First-principles data

Formula; Space group; System; Functional; Remark; Substitutional energy [eV]
NbIr; P4/mmm; Ag substituting for Nb, 1 in 16; LDA; doubtful: it includes the strain energy of another functional's geometry; 1.72